Simulation summary

With RPBE//rev-vdW-DF2, we obtain for the reaction Mo(acac)2* → Mo(CH3C(O)CHC(CH2)O)(acac)* + H* on Mo(321) (acac: acetylacetonate) (remark: this method puts whole depositions too far uphill) a ΔE<sub>r</sub> (each adsorbed species calculated separately) of -0.78 eV.

With rev-vdW-DF2, we obtain for the transfer of one hydrogen atom from CH<sub>3</sub>CH<sub>2</sub>OH* to the surface, leaving CH<sub>3</sub>CH<sub>2</sub>O*, on Ru(0001) initially covered with 1.9 Cp rings/nm² (1.59 nm² cell) (remark: not checked against measurements) a ΔE<sub>r</sub> (each adsorbed species calculated separately) of -0.68 eV.